Computed values

r2SCAN+rVV10 run on Hf₂ZrSnSe₃S₅ (No. 1) finished: energy of mixing ΔE_mix (reference states: Hf₂ZrSnSe₈ and Hf₂ZrSnS₈, both in space group C2/m) = -2.372 meV atom⁻¹
rev-vdW-DF2 run on Hf₂ZrSnSeS₇ (No. 1) finished: energy of mixing ΔE_mix (reference states: Hf₂ZrSnSe₈ and Hf₂ZrSnS₈, both in space group C2/m) = -2.781 meV atom⁻¹